Calculated properties

Formula & Space group & System & Functional & Cell volume per atom [A^3/atom] \\
\hline
tetragonal Li$_{4}$UO$_{5}$ & #87 & (001) in-plane biaxial strain of +1.5% & MACE-MPA-0 (machine-learned potential) & 10.6 \\
monoclinic V$_{3}$Co$_{7}$ & #12 & (100) in-plane biaxial strain of +0.5% & r²SCAN & 10.8 \\
monoclinic Cu$_{5}$Co$_{3}$Ni$_{6}$ & #8 & - & r²SCAN & 10.9 \\
rhombohedral Y$_{7}$LuC$_{3}$N & #160 & 3 GPa & HSE & 21.3 \\
Pd3Si4 & R-3m & - & r²SCAN & 15.8 \\
trigonal PbHg$_{2}$Te$_{3}$ & #164 & 2 GPa & HSE & 28.9 \\
rhombohedral ZnPb$_{4}$S$_{4}$Se & #160 & - & GGA-PBEsol & 24.1 \\
monoclinic C$_{8}$H$_{2}$Cl$_{4}$O$_{4}$ & #12 & - & r2SCAN+D3(BJ) & 14.4 \\